{"formula": "tetragonal TiNbCu2", "sg": "P4mm", "case": "(110)-oriented surface, 8.8 Å thin film", "xc": "GGA-PBEsol", "near-Fermi-level density of states (DOS, window half-width ≈ 0.2 eV) [states/eV per atom]": 0.940}
{"formula": "Zr2In3Al3", "sg": "P-4m2", "case": "neutral Al-on-In antisite (next to 4 Al, 4 In and 4 Zr), 32-atom cell, from the pure elements", "xc": "SevenNet-0 (machine-learned potential)", "E_form [eV]": -0.58}
{"formula": "rhombohedral TiCrC2", "sg": "R-3m", "case": "(10-10)-oriented surface, 5.1 Å thin film", "xc": "r²SCAN", "remark": "doubtful: it includes the strain energy of another functional's geometry", "surface energy σ [J/m^2]": 3.19}
{"formula": "trigonal ordered Mg0.25Hg0.25Zn0.5S", "sg": "P3m1", "case": "(11-20)-oriented surface, 7.8 Å thin film", "xc": "GGA-PBEsol", "computed bandgap energy [eV]": 1.98}
{"formula": "monoclinic Pt2NiCuAl4", "sg": "C2", "case": "Pb_Pt (next to 8 Al, 2 Cu, 1 Ni and 3 Pt), 1 in every 8 substituted", "xc": "GGA-PBE", "near-Fermi-level density of states (DOS, window half-width ≈ 0.4 eV) [states/eV per atom]": 0.332}
{"formula": "orthorhombic ordered AlP0.5As0.5", "sg": "Pmn2_1", "case": "(110)-oriented surface, 10.2 Å thin film", "xc": "HSE06@PBE", "electron affinity [eV]": 3.49}
{"formula": "W2C", "sg": "Pbcn", "case": "neutral W vacancy, 24-atom cell, W-rich", "xc": "GGA-PBEsol", "E_form [eV]": 2.18}
{"formula": "rhombohedral InB2N3", "sg": "R-3c", "xc": "PET-OMAD-S (machine-learned potential)", "remark": "doubtful: it includes the strain energy of another functional's geometry", "enthalpy of formation [eV atom⁻¹]": -0.60}
{"formula": "face-centered cubic silver", "case": "(111)-oriented surface, 18.7 Å thin film", "xc": "GGA-PBEsol", "surface energy σ [J/m^2]": 1.00, "experimental value": "Ag (Fm-3m): mean surface energy 1.14 J/m² (crystal-vapour)"}
{"formula": "VSnS2Se2", "sg": "Pm", "case": "sheet, 1 layer", "xc": "PBE+D3(BJ)", "cleavage energy E_cl [J/m^2]": 0.44}
{"formula": "orthorhombic ordered AlP0.25As0.5Sb0.25", "sg": "Pmm2", "case": "v_Sb^{0}, calculated in a cell of 32 atoms", "xc": "GGA-PBE", "remark": "doubtful: the result may have an error that comes from the set-up or the analysis", "highest spin moment of any atom [Bohr magnetons]": 0.059}
{"formula": "niobium disilicide", "case": "slab model of the (0001) surface, thickness ~9 Å, Ta replacing the outermost Nb atoms", "xc": "GGA-PBEsol", "average nearest-neighbour interatomic distance [Å]": 2.577, "thickness d from the bottommost to the topmost atom [Å]": 6.690, "distance from a substituent to the closest unsubstituted atom of the slab [Å]": 2.533}